r2SCAN molecular dynamics predicts that the recoil ejection of HfF4 from the surface of fluorinated monoclinic HfO2(001), 7.6 nm⁻² bridging F, then 0.9 nm⁻² O swapped for 2 F each (outward-normal kick to the whole HfF4 group incl. shared ligands, 3 Hf-O and 3 F-Hf bonds to the surface, Hf 1.70 Å below the highest atom, 1.06 nm² cell, 0 K, one trajectory, 12.74 eV recoil) (remark: may be off, as the trajectory didn't conserve energy well) has a HfF4 height at 16.79 fs relative to its initial position of 0.51 angstrom, a HfF4 height at 37.59 fs relative to its initial position of 1.05 angstrom, a HfF4 height at 58.58 fs relative to its initial position of 1.52 angstrom, a HfF4 height at 85.58 fs relative to its initial position of 2.01 angstrom, a HfF4 height at 117.35 fs relative to its initial position of 2.50 angstrom and a HfF4 height at 154.68 fs relative to its initial position of 3.02 angstrom.